First-principles data

compound  space group  system  theory  remark  surface energy [J/m2]
Ag2Cu3  No. 129  (101) surface plane, 11.3 Å slab  DFT-r2SCAN  -  1.4
YbNiAl  No. 189  (10-10) surface plane, 22.8 Å slab  DFT-r2SCAN  doubtful  1.4
calcium zirconate  No. 161  (11-20) surface plane, 8.4 Å slab  DFT-r2SCAN  -  1.4
YNiAl3  Pnma  (010) surface, 8.0 Å film  DFT-PBEsol  -  1.7
La4Sc  No. 139  (110) surface plane, 5.1 Å slab  DFT-PBEsol  -  0.9
V5Cr  No. 65  (100) surface plane, 6.2 Å slab  DFT-HSE06  doubtful: it includes the strain energy of another functional's geometry  3.1
MgCdZnSe3  No. 156  (11-20) surface plane, 8.3 Å slab  DFT-r2SCAN  -  0.4
Ba2Au3  R-3m  (11-20) surface, 11.9 Å film  DFT-r2SCAN  -  0.6
double perovskite Ba2CaReO6  No. 87  (100) surface plane, 11.8 Å slab  optB88-vdW  doubtful: it includes the strain energy of another functional's geometry  1.3
Hf2Ti2N3  No. 12  (001) surface plane, 5.1 Å slab  DFT-PBEsol  -  2.3
Ni5Cu6  No. 12  (100) surface plane, 12.2 Å slab  DFT-r2SCAN  -  2.5
Rb2NiBr4Cl2  No. 139  (101) surface plane, 17.3 Å slab  r²SCAN+rVV10  -  0.2